Simulation summary

formula	space group	system	functional	remark	formation energy [eV]	measured
Y$_2$O$_2$Te (yttrium oxytelluride)	I4/mmm	neutral vacancy on the tellurium sublattice (V$_\text{Te}$), 25-atom host supercell, chemical potentials taken from the elemental phases	r2SCAN meta-GGA	-	3.91	-
CuPt-ordered InGaAs2	R3m	neutral As vacancy (next to 1 Ga and 3 In), 28-atom cell, from the pure elements	DFT-LDA	doubtful: it includes the strain energy of another functional's geometry	2.39	-
AlMoB MAB phase	-	neutral vacancy on the boron sublattice (V$_\text{B}$), 30-atom host supercell, chemical potentials taken from the elemental phases	r2SCAN meta-GGA	-	1.21	-
MgZn5Se6	Pmm2	neutral Zn vacancy (site 1 of 3), 24-atom cell, from the pure elements	DFT (PBEsol)	doubtful	3.37	-
Ba$_2$ZnWO$_6$ (barium zinc tungstate)	Fm$\bar{3}$m	neutral vacancy on the oxygen sublattice (V$_\text{O}$), 40-atom host supercell, chemical potentials taken from the elemental phases	DFT (PBEsol)	-	5.31	-
ZnHgCdS$_3$	P3m1	neutral vacancy on the zinc sublattice (V$_\text{Zn}$), 24-atom host supercell, chemical potentials taken from the elemental phases	DFT (PBEsol)	doubtful: it includes the strain energy of another functional's geometry	3.71	-
Cd$_3$ZnLi$_4$As$_4$	P$\bar{4}$3m	neutral vacancy on the arsenic sublattice (V$_\text{As}$), 24-atom host supercell, chemical potentials taken from the elemental phases	PET-OMat-S+D3(BJ) (machine-learned potential)	-	2.24	-
GaInPSb	P3m1	neutral oxygen interstitial defect (O$_\text{i}$), 36-atom host supercell, chemical potentials taken from the elemental phases	DFT (PBEsol)	doubtful: it includes the strain energy of another functional's geometry	-2.40	-
B2 cesium iodide	-	neutral vacancy on the iodine sublattice (V$_\text{I}$), Cs-rich limit, 32-atom supercell	PBE+D3(BJ)	doubtful: it includes the strain energy of another functional's geometry	1.18	-
Zn3S2Se	Cm	neutral S vacancy (site 4 of 4), 36-atom cell, from the pure elements	r2SCAN meta-GGA	doubtful: it includes the strain energy of another functional's geometry	4.04	-
Sc$_2$SeTe$_2$	-	neutral vacancy on the selenium sublattice (V$_\text{Se}$) in a sheet, 35-atom host supercell, chemical potentials taken from the elemental phases	DFT (PBEsol)	-	3.57	-
Ge2SbAsTe5	P3m1	neutral Te vacancy (next to 3 Sb), 36-atom cell, from the pure elements	DFT-LDA	doubtful: it includes the strain energy of another functional's geometry	1.75	-
GaBPAs	R3m	neutral antisite boron on the phosphorus sublattice (B$_\text{P}$), 28-atom host supercell, chemical potentials taken from the elemental phases	DFT-LDA	doubtful: it includes the strain energy of another functional's geometry	2.20	-
hcp Al	P63/mmc	neutral Al vacancy, 72-atom cell, from the pure elements	PW91	doubtful: it includes the strain energy of another functional's geometry	0.42	Al (Fm-3m): vacancy formation energy = 0.65 eV (mono-vacancy, from two-vacancy-type analysis of diffusion and concentration data)
CdZn$_2$Hg$_3$S$_3$Se$_3$	P31m	neutral vacancy on the sulfur sublattice (V$_\text{S}$) (next to 1 Cd and 3 Hg), 36-atom host supercell, chemical potentials taken from the elemental phases	r2SCAN meta-GGA	-	1.76	-
Zr$_4$C$_3$N	R$\bar{3}$m	neutral vacancy on the carbon sublattice (V$_\text{C}$) (site 2 of 2), 32-atom host supercell, chemical potentials taken from the elemental phases	DFT (PBE)	-	1.45	-